{"compound": "gas-phase reaction Zr(SiH3)(OMe)3 → Zr(OMe)3 + SiH3", "method": "a collision-limit estimate on r²SCAN-D4//PBE0-D3(BJ)", "remark": "not checked against measurements", "log10 of an upper bound on the high-pressure rate constant in s⁻¹ (200 °C)": -8.1, "log10 of an upper bound on the high-pressure rate constant in s⁻¹ (300 °C)": -3.5, "log10 of an upper bound on the high-pressure rate constant in s⁻¹ (400 °C)": -0.2}
{"compound": "Si2=N• dangling bond near the Si3N4/polar Al0.25Ga0.75N interfaces", "system": "1.8 Å into the amorphous Si3N4 from interface 2, the N face, (000-1), of Al0.25Ga0.75N against Si3N4, total charge 0, reaction: among the atoms of N• + H2, a step that breaks N-H and N-H and forms N-Si, N-H and Si-H", "method": "r²SCAN + harmonic transition-state theory", "remark": "one path at one site in one model; a more direct path may be much lower; the products have a lower arrangement; only H's modes are counted; no tunnelling; not checked against measurements", "kinetic isotope effect on the reverse rate, hydrogen over deuterium (at 125 °C)": 1.6, "kinetic isotope effect on the reverse rate, hydrogen over deuterium (at 400 °C)": 1.5}